DFT results

## methylated a-SiO2 (SiOCH model) with 2.8 Si-CH3 and 1.4 OH per nm², isopropoxodimethylaluminium adsorbed, 1.45 nm² periodic slab model
transition-state theory on optB88-vdW//r²SCAN+rVV10 results
remark: not checked against measurements; one patch of a glass that a learned potential made; the slab may have a lower form
activation energy of non-dissociative desorption at 250 °C (Arrhenius): 1.24 eV
log10(k_des/s⁻¹) for molecular desorption at 150 °C: 7.3
log10(k_des/s⁻¹) for molecular desorption at 250 °C: 10.1
log10(k_des/s⁻¹) for molecular desorption at 350 °C: 12.0

## TiN(111) with NH adsorbed at full coverage in the would-be N positions of the next layer, RuO4 adsorbed, 0.93 nm² periodic slab model
transition-state theory on optB88-vdW//r²SCAN+rVV10 results
remark: not checked against measurements; a structure isn't fully relaxed; includes a rearrangement of the surface
activation energy of non-dissociative desorption at 250 °C (Arrhenius): 2.35 eV
log10(k_des/s⁻¹) for molecular desorption at 150 °C: -11.6
log10(k_des/s⁻¹) for molecular desorption at 250 °C: -6.2
log10(k_des/s⁻¹) for molecular desorption at 350 °C: -2.6
log10(k_des/s⁻¹) for molecular desorption at 450 °C: 0.0

## amorphous Al2O3 with 7.2 OH/nm², tetrakis(dimethylamido)hafnium adsorbed on a full inhibitor layer of butylphosphonic acid (bound by BuPO3H2 + OH* → PC4H10O3* + H2O; 5.4 per nm²), less one molecule per cell,, 1.11 nm² periodic slab model
transition-state theory on HSE06-D3(BJ)//r²SCAN+rVV10 results
remark: not checked against measurements; one patch of a glass that a learned potential made; the reference layer relaxed to a lower form; the slab has a lower form; with estimated vibrations
activation energy of non-dissociative desorption at 250 °C (Arrhenius): 0.76 eV
log10(k_des/s⁻¹) for molecular desorption at 150 °C: 10.0
log10(k_des/s⁻¹) for molecular desorption at 250 °C: 11.7
log10(k_des/s⁻¹) for molecular desorption at 350 °C: 12.9

## a-Si3N4 with an areal density of 4.3 per nm² for NH2 and 4.3 per nm² for NH, SiH3Cl adsorbed, 1.16 nm² periodic slab model
transition-state theory on rev-vdW-DF2//r²SCAN+rVV10 results
remark: not checked against measurements; one patch of a glass that a learned potential made; the slab has a lower form
activation energy of non-dissociative desorption at 250 °C (Arrhenius): 0.66 eV
log10(k_des/s⁻¹) for molecular desorption at 150 °C: 9.1
log10(k_des/s⁻¹) for molecular desorption at 250 °C: 10.6
log10(k_des/s⁻¹) for molecular desorption at 350 °C: 11.6
log10(k_des/s⁻¹) for molecular desorption at 450 °C: 12.3

## bare Ru(0001) slab, dicarbonyl(cyclopentadienyl)(ethyl)ruthenium adsorbed on a full inhibitor layer of acetylacetone (enol) (bound by Hacac → C5H7O2* + ½ H2; 2.5 per nm²), 1.57 nm² periodic slab model
transition-state theory on optB88-vdW//r²SCAN+rVV10 results
remark: not checked against measurements; with estimated vibrations
activation energy of non-dissociative desorption at 250 °C (Arrhenius): 0.83 eV
log10(k_des/s⁻¹) for molecular desorption at 150 °C: 8.1
log10(k_des/s⁻¹) for molecular desorption at 250 °C: 10.0
log10(k_des/s⁻¹) for molecular desorption at 350 °C: 11.2

## bare Cu(111) slab, RuO4 adsorbed on a full inhibitor layer of 3-hexyne (bound by hexyne → C6H9* + ½ H2; 2.7 per nm²), 1.48 nm² periodic slab model
transition-state theory on r²SCAN+rVV10 results
remark: not checked against measurements; the inhibitors move aside, over an unknown barrier; with estimated vibrations
activation energy of non-dissociative desorption at 250 °C (Arrhenius): 3.47 eV
log10(A_des / s⁻¹) for molecular desorption at 250 °C: 17.0
log10(k_des/s⁻¹) for molecular desorption at 150 °C: -24.3
log10(k_des/s⁻¹) for molecular desorption at 250 °C: -16.4
log10(k_des/s⁻¹) for molecular desorption at 350 °C: -11.0

## hydroxylated m-ZrO2(-111) slab carrying 4.5 bridging OH per nm², MoCl5 adsorbed on a full inhibitor layer of acetic acid (bound by AcOH + OH* → C2H3O2* + H2O; 4.5 per nm²), 1.33 nm² periodic slab model
transition-state theory on HSE06-D3(BJ)//r²SCAN+rVV10 results
remark: not checked against measurements; with estimated vibrations
activation energy of non-dissociative desorption at 400 °C (Arrhenius): 0.74 eV
log10(k_des/s⁻¹) for molecular desorption at 250 °C: 9.4
log10(k_des/s⁻¹) for molecular desorption at 400 °C: 11.0
log10(k_des/s⁻¹) for molecular desorption at 550 °C: 12.0

## bare W(110) slab, aniline adsorbed, 1.13 nm² periodic slab model
transition-state theory on rev-vdW-DF2//r²SCAN+rVV10 results
remark: this method missed its lab check on desorption
activation energy of non-dissociative desorption at 250 °C (Arrhenius): 3.21 eV
log10(k_des/s⁻¹) for molecular desorption at 150 °C: -18.8
log10(k_des/s⁻¹) for molecular desorption at 250 °C: -11.5
log10(k_des/s⁻¹) for molecular desorption at 350 °C: -6.5
log10(k_des/s⁻¹) for molecular desorption at 450 °C: -3.0

## amorphous HfO2 with 6.7 OH per nm², trimethylgallium adsorbed, 1.19 nm² cell
transition-state theory on HSE06-D3(BJ)//r²SCAN+rVV10 results
remark: not checked against measurements; one patch of a glass that a learned potential made
activation energy of non-dissociative desorption at 250 °C (Arrhenius): 1.13 eV
log10(k_des/s⁻¹) for molecular desorption at 150 °C: 4.5
log10(k_des/s⁻¹) for molecular desorption at 250 °C: 7.1
log10(k_des/s⁻¹) for molecular desorption at 350 °C: 8.9
log10(k_des/s⁻¹) for molecular desorption at 450 °C: 10.1

## bare Mo(110) slab, bis(ethylcyclopentadienyl)ruthenium adsorbed on a full inhibitor layer of acetylacetone (enol) (bound by Hacac → C5H7O2* + ½ H2; 3.3 per nm²), less one molecule per cell,, 1.54 nm² periodic slab model
transition-state theory on optB88-vdW//r²SCAN+rVV10 results
remark: not checked against measurements; with estimated vibrations
activation energy of non-dissociative desorption at 250 °C (Arrhenius): 0.87 eV
log10(k_des/s⁻¹) for molecular desorption at 150 °C: 7.9
log10(k_des/s⁻¹) for molecular desorption at 250 °C: 9.9
log10(k_des/s⁻¹) for molecular desorption at 350 °C: 11.2